crystal, symmetry, theory, result
Cu2CrS4, I-42m, r2SCAN+rVV10, root-mean-square displacement of Cu along one axis at 0 K 0.049 Å; root-mean-square displacement of Cr along one axis at 0 K 0.040 Å; root-mean-square displacement of S along one axis at 0 K 0.053 Å
monazite-type calcium selenate, -, DFT (r2SCAN), root-mean-square displacement of Ca along one axis at 0 K 0.051 Å; root-mean-square displacement of Se along one axis at 0 K 0.037 Å; root-mean-square displacement of O along one axis at 0 K 0.064 Å
BaBr₂·2H₂O, C2/c, DFT (r2SCAN), root-mean-square displacement of Ba along one axis at 0 K 0.044 Å; root-mean-square displacement of O along one axis at 0 K 0.075 Å; root-mean-square displacement of H along one axis at 0 K 0.152 Å; root-mean-square displacement of Br along one axis at 0 K 0.054 Å
Ba₂SrF₈, C2/m, DFT (r2SCAN), root-mean-square displacement of Ba along one axis at 0 K 0.038 Å; root-mean-square displacement of Sr along one axis at 0 K 0.044 Å; root-mean-square displacement of F along one axis at 0 K 0.070 Å